Within r²SCAN, Cu2CrSiSe4 [No. 31] (under biaxial strain of +3.6% in the (100) plane, other dimensions fixed) (remark: doubtful) is found to have a strain energy per atom of 22.96 meV/atom.